compound  space group  system  theory  remark  result
pair of neutral Ru and Re atoms in vacuum  -  lowest electronic state found, relative to the separate atoms  scalar-relativistic CCSD(T)  not checked against measurements  two-body interaction energy at 0.35 Å separation 10948.7 eV; two-body interaction energy at 0.4 Å separation 7495.1 eV
SiO₂ (amorphous, dried, strained exposed Si, 1.4 free OH/nm²)  -  reaction SiHCl3 → SiHCl2* + Cl* (opening one of the surface's Si-O bonds), 1.45 nm² cell, gas at 10 Pa  transition-state theory on rev-vdW-DF2//r2SCAN+rVV10  this method missed its lab check on sticking probabilities; one patch of a glass that a learned potential made; the product can fall back, so it assumes a further step that takes 1 s; the slab has a lower form  log10 of the net turnover frequency in s⁻¹ at 150 °C, neglecting competing reactions 0.6; log10 of the net turnover frequency in s⁻¹ at 250 °C, neglecting competing reactions -1.7; log10 of the net turnover frequency in s⁻¹ at 350 °C, neglecting competing reactions -3.5; log10 of the net turnover frequency in s⁻¹ at 450 °C, neglecting competing reactions -4.8
amorphous In2O3  -  O atom (bonded to 4 In; 3.81 Å from the defect) at interstitial H (charge -1; as H on metal; nearest metals In at 1.8 Å, In at 2.0 Å, In at 2.2 Å, In at 3.0 Å and In at 3.4 Å)  r2SCAN meta-GGA  not checked against measurements; a learned potential made the glass; usually not the lowest form at this charge; includes a lasting rearrangement of the glass; without the cell's charged background, about 0.2 eV higher per unit of positive charge; with the core hole its sign may differ  initial-state ΔBE(O 1s) vs. the O mean in the defect-free film 0.29 eV; initial-state O 1s core-level shift (CLS) from the same atom's binding energy in the pristine structure -0.23 eV
iPr-amd* + CH₃CH₂OH* → HiPr-amd* + CH₃CH₂O* on the Cu(111) surface  -  HiPr-amd: N,N'-diisopropylacetamidine, iPr-amd: N,N'-diisopropylacetamidinate  harmonic transition-state theory on r2SCAN+rVV10//rev-vdW-DF2  the same calculation in rev-vdW-DF2 missed its lab check on barriers  log10 of the forward rate constant in site⁻¹ s⁻¹ at 200 °C and unit coverages 11.7; log10 of the forward rate constant in site⁻¹ s⁻¹ at 300 °C and unit coverages 11.6; log10 of the forward rate constant in site⁻¹ s⁻¹ at 400 °C and unit coverages 11.5; common logarithm of the rate constant of the back reaction in s⁻¹ per site, at 300 °C and unit coverages 9.6
layered hexagonal (held flat) Al0.67Sc0.33N with B on 8.33% of the cation sites  -  clamped to the wurtzite phase's (0001) plane at +2% biaxial strain, one quasi-random Al28Sc16B4N48 cell  r2SCAN meta-GGA  not checked against measurements  energy relative to the wz film 143.3 meV per formula unit
heavily indium-doped germanium (Fd-3m, 3.12% of sites substituted, 1.4×10²¹ cm⁻³)  -  periodic array of neutral dopants, at the undoped r2SCAN lattice, no spin-orbit coupling, conduction band edge taken at L  LAK on r2SCAN geometries  not checked against measurements  E_VBM − EF (pristine host, rigid bands, equal hole concentration) 0.486 eV; density of states at the Fermi energy for a rigid-band model of the pristine host with equal hole density 4.9e+21 per eV per cm³
gas-phase dissociative ionization e⁻ + Mo(NtBu)2(NMe2) → Mo(NtBu)2 + NMe2⁺ + 2 e⁻  -  -  B2GP-PLYP-D3(BJ)//ωB97X-D3(BJ)  not checked against measurements; a ground state's spin is unsure; the ion is taken intact, though it has a lower isomer  0 K thermochemical limit for the reaction 12.65 eV
clean RuAl(110) surface after uptake of 8.0 N atoms/nm²  -  1.00 nm² cell  r2SCAN+rVV10  r2SCAN+rVV10's magnetism here may be an artefact; this coverage is unstable against its neighbours, or a lower structure was missed  pre-modification mean Bader charge of surface Ru that becomes bonded to 2 added N -1.83 e; ⟨q_Bader⟩ after modification, surface Ru coordinated by 2 added N -0.50 e; starting mean length of the surviving Ru–Al back bonds at surface Ru to which 2 added N will be bonded 2.577 Å; post-modification average Ru–Al back-bond distance (unbroken bonds) at surface Ru sites with 2 added N 2.666 Å
TaAs  No. 109  freestanding 0.59-nm-thick (001)-oriented thin film, 4 atomic layers, unlike faces with the top one Ta-terminated  r2SCAN meta-GGA  magnetic here, unlike the bulk, perhaps spuriously  relaxed interlayer distance between layers 1 and 2 from the top 0.495 Å; relaxed interlayer distance between layers 2 and 3 from the top 2.061 Å; relaxed interlayer distance between layers 3 and 4 from the top 1.043 Å
amorphous indium gallium zinc oxide (In:Ga:Zn = 4:1:1 in atomic ratio) with interstitial hydrogen  -  -  HISS  a learned potential made the glass; not checked against measurements; some of its traps are shallow in r2SCAN, and may ionise in a larger cell  standard deviation among samples of the (+1/-1) adiabatic transition level, each charge's most stable site 0.15 eV
amorphous In-Ga-Zn oxide (In:Ga:Zn = 2:1:1)  -  metal atom (of those within 4 Å) whose 1s level changes most at interstitial H (charge +1)  r2SCAN ΔSCF  not checked against measurements; a learned potential made the glass; some sites aren't minima in HSE06; some sites include a lasting rearrangement of the glass  1σ of the Zn 2p CLS (N = 6 sites with Zn as that atom) 0.21 eV
SiO₂-capped Si₀.₇₅Ge₀.₂₅(001) pseudomorphically strained to silicon  -  Si dangling bond (backed by two Si and one Ge, a model of the Pb1 centre) (charge -1; 0.7 Å into the Si0.75Ge0.25 from the interface; nearest its centre are Si at 0.0 Å, Si at 2.3 Å and Si at 2.3 Å) in a stack  PBEsol on HSE06 geometries  atoms' shifts narrowly missed their lab check; one small model of the interface; the alloy is an ordered stand-in  defect-induced Si 2p BE shift without final-state effects (mean of 2 atoms 3.9 Å from the defect center) -0.39 eV; initial-state shift in the 2p binding energy of one silicon atom caused by the defect centered 4.0 Å away -0.32 eV; initial-state shift in the 2p binding energy of one silicon atom caused by the defect centered 4.1 Å away -0.30 eV
lone Bi adatom on a suspended h-BN sheet, one layer thick, with a tetravacancy of one N and its three neighbours, its 6 edge atoms replaced by O  -  -  RPBE on r2SCAN+rVV10 geometries  the same calculation in r2SCAN+rVV10 missed its lab check  E_sheet + E_free atom − E_sheet+atom at the most stable site -0.12 eV; ETS (through-sheet penetration, free atom = 0) 3.12 eV; relative energy of the deepest site (zero: adatom on pristine sheet) 0.00 eV; ΔETS for passing through the sheet (ref. adatom on pristine sheet) 3.00 eV
NiAl  No. 221  freestanding 1.82-nm-thick (110)-oriented thin film, 9 atomic layers, with 8.6 N atoms/nm² adsorbed in an ordered layer on the top face  r2SCAN meta-GGA  the adsorbed layer is unstable against desorbing as molecules  density of states at the Fermi energy per conductor atom 0.401 states/(eV atom)
gas-phase reaction CH3C(CH3)C(CH3)CH3 → dmbd + H2  -  dmbd: 2,3-dimethylbutadiene  RPBE//PBE0-D3(BJ)  not checked against measurements  reaction enthalpy at 298 K 97.8 kJ/mol
HfO₂ in the tetragonal P42/nmc phase with 6.25% aluminum and 6.25% tantalum substitution on the cation sublattice  -  clamped to the polar phase's (001) plane at +2% biaxial strain, in its own lowest orientation, one quasi-random Hf28Al2Ta2O64 cell  DFT (PBEsol)  the same calculation in r2SCAN+rVV10 missed its lab check; the tetragonal cell is distorted, and is tetragonal only on average  one third of the trace of the static dielectric tensor at fixed strain 33.9; out-of-plane static dielectric constant (constant strain, c axis in plane) 36.2; lowest principal static κ at fixed strain 18.1; middle eigenvalue of the static dielectric tensor at fixed strain 34.2; largest principal static relative permittivity ε^S 49.4
second transition state in the aqueous cleavage of the Si-Cl bond of SiCl(OH)2-Cl by water (helped by HF)  -  3 further explicit waters, etchant at 1 mol/L, associative path; at this point: Si-Cl breaks and 3 H transfers  B3LYP-D4/C-PCM  -  d(Si–Cl) for the bond to the leaving group 2.718 Å; imaginary-mode frequency νi (magnitude) 160 1/cm
amorphous In-Ga-Zn-O (In:Ga:Zn = 1:1:4)  -  Zn atom (bonded to 4 O; to 5 O without the defect; 3.51 Å from the defect) at an O vacancy (charge +2; the missing O was bonded to 1 Ga and 3 Zn; nearest metals Zn at 1.8 Å, Zn at 2.3 Å, Zn at 2.3 Å, Ga at 2.3 Å and Ga at 3.2 Å)  HSE06 on r2SCAN geometries  such values missed their lab check; a learned potential made the glass; includes a lasting rearrangement of the glass  nuclear quadrupole coupling constant C_Q of ⁶⁷Zn -10.7 MHz
an antiparallel bilayer of ZrSe2 on GaSe in AbbA CbA stacking  -  sites lettered from the bottom, anions in capitals, strained to a common lattice  rev-vdW-DF2 with spin-orbit coupling  not checked against measurements  vacuum-aligned VBM at Γ (upper-side vacuum) -5.633 eV; VBM weight on layer 1 from the bottom 1 %; VBM weight on layer 2 from the bottom 99 %; CBM at M vs. vacuum (top surface) -5.362 eV; layer-resolved CBM weight (layer 1, numbered bottom to top) 2 %; layer-resolved CBM weight (layer 2, numbered bottom to top) 98 %
freestanding Hf₀.₅Zr₀.₅O₂ membrane with (111) faces and 5 cation layers, derived from the polar oIII polymorph (Pca2_1)  -  polar axis c, Hf and Zr in alternate planes, with 2 × (O replaced by NH) on each face per 45 Å² cell  r2SCAN on r2SCAN+rVV10 geometries  not checked against measurements; sensitive to the arrangement of H  ΔE_vac (P+ surface minus P− surface) -1.49 eV
low-density amorphous InGaZnO₄ (mass density 5.53 g/cm³) containing an H_i defect  -  168-atom sample no. 1  HSE06 + transition-state theory with r2SCAN prefactors  a learned potential made the glass; the activation energy is too high, to judge by measurements  log₁₀(D / cm² s⁻¹) in charge state +1 at 100 °C -16.6; log₁₀(D / cm² s⁻¹) in charge state +1 at 200 °C -13.2; log₁₀(D / cm² s⁻¹) in charge state +1 at 300 °C -11.1; log₁₀(D / cm² s⁻¹) in charge state +1 at 400 °C -9.6
*Mo(NH₂)(HF)F₅ → *Mo(NH₂)F₅ + *HF on β-Mo₂N(001) (Mo/N-terminated)  -  -  r2SCAN+rVV10//rev-vdW-DF2  the same calculation in rev-vdW-DF2 missed its lab check; may include the slab's own magnetism  activation barrier relative to the adsorbed reactant 0.31 eV
wurtzite Al0.75Sc0.25N with La on 16.7% of the cation sites  -  (0001) film at 0% biaxial strain, one quasi-random Al28Sc12La8N48 cell  DFT-LDA  not checked against measurements  open-circuit LA velocity along c, vL^D 7.42 km s⁻¹
magnesium-doped wurtzite ZnO (33.3% of cation sites)  -  (0001) film at -2% biaxial strain, one quasi-random Zn32Mg16O48 cell, single domain  r2SCAN meta-GGA  not checked against measurements  stiffness tensor element c11 214 GPa; stiffness tensor element c12 129 GPa; stiffness tensor element c13 111 GPa; stiffness tensor element c33 242 GPa; stiffness tensor element c44 37 GPa
Si-I  -  Sn at a substitutional site paired with interstitial Fe (Sn(Si)–Feᵢ), charge +1, spin 3/2, about C2v symmetry, nucleus: Si with 4 Si at 2.35 to 2.36 Å, 4.77 Å from the atom with the most spin, mean of 2 alike  DD-PBE0 on HSE06 geometries  -  net spin within the atom's Voronoi cell 0.001 electrons
gas-phase reaction Zr(nBu)Cl3 → ZrCl3 + nBu  -  -  PBE0-D3(BJ)  not checked against measurements  BDE at 298 K 275.1 kJ/mol; entropy of reaction at 298 K and 1 bar 186 J/(mol K)
clean (110) surface of tantalum  -  C atom (in CO; bonded to O, and to 3 Ta of the surface) of the adsorbed product of the step Ru(dmbd)(CO)3 → Ru(dmbd)(CO)2* + CO* (dmbd = 2,3-dimethylbutadiene), coverage 0.81 per nm²  RPBE ΔSCF on r2SCAN+rVV10 geometries  not checked against measurements; the product may have lower forms  C 1s CLS with the bare-surface work function added, vs. gaseous Ru(dmbd)(CO)₃ (C site bonded to O and Ru) -3.84 eV
ZrO₂:Dy (Pca2₁, 12.5% cation-site substitution, 3.12% of O sites vacant for charge balance)  -  stress-free, one quasi-random Zr28Dy4O62 cell, single domain, axis 1 the long one and 3 along the polarization as counted from fluorite  DFT (PBEsol)  not checked against measurements; a more distorted form of the stress-free polar phase is lower  piezoelectric modulus d33 -2.1 pm/V; piezoelectric modulus d31 1.1 pm/V; piezoelectric modulus d32 -2.9 pm/V; piezoelectric modulus d15 0.3 pm/V; piezoelectric modulus d24 12.5 pm/V; d33,f (clamped film, along c) -2.82 pm/V
gas-phase ion-pair formation e⁻ + Co(CO)(NO)(NCMe) → Co(CO)(NCMe)⁺ + NO⁻ + e⁻  -  NCMe: acetonitrile  ωB97M-V//ωB97X-D3(BJ)  not checked against measurements; spin-contaminated  0 K thermochemical limit for the reaction 6.85 eV
rutile TiO2 with 1 Sc for Ti and 1 Cl for O in 8 formula units  -  lowest arrangement found, stress-free, space group Cm, the ideal rutile cell's axes a ≤ b, single domain at 0 K and fixed strain  r2SCAN+rVV10 with PBEsol's Born charges and ε∞  this method missed its lab check; the cell is polar, so this may be a frozen ferroelectric's response; undoped rutile TiO2 comes out much too soft  mean static relative permittivity 88.2; zero-frequency relative permittivity along a 113; b-axis static dielectric constant 95.0; static permittivity parallel to the c axis 56.4
bare Ru(0001) vs. a-SiO₂ (4.1 OH/nm²)  -  initial uptake of pentakis(dimethylamido)tantalum after the inhibitor (dimethylamino)trimethylsilane (100 Pa; a layer with a one-molecule gap in each cell wherever it stays), precursor at 10 Pa  transition-state theory on r2SCAN+rVV10 (no better than guessing on published processes)  this method missed its lab check on sticking probabilities; first steps on ideal surfaces, not a film's selectivity; one patch of a glass that a learned potential made; the slab has a lower form; this approach missed its lab check on selectivity; uptake on Ru(0001) may be too high; uptake on SiO2 may be too high  log10 of the Ru(0001)/SiO₂ uptake rate ratio at 250 °C 6.2
Zn₂SiO₄ in the amorphous state  -  reaction Si-O + H2O → Si-OH + H-O of one molecule with one Si-O bond, at one 1.62 Å bond picked as typical, with the attacked Si bonded to 4 O, and the leaving O to 1 Si and 2 Zn at angles of 120° and 141° to the bond  r2SCAN on r2SCAN+rVV10 geometries  barely checked against measurements; a learned potential made the glass; other bonds change too; probably about 0.2 eV too low, to judge by coupled cluster on molecules; the search is unsure in glasses with a metal; the highest of 2 saddles; includes the molecule's move from another atom, where it may react more easily; the attacked bond doesn't fully break  reaction barrier measured from the molecule's most stable state beside the bond 0.55 eV